Calculated properties

Crystal, Space group, Method, Remark, Energy of mixing from IrRu8 and IrFe8 in the I4/mmm structure [meV/atom]
IrFe6Ru2, Immm, HSE06, doubtful: it includes the strain energy of another functional's geometry, 12.92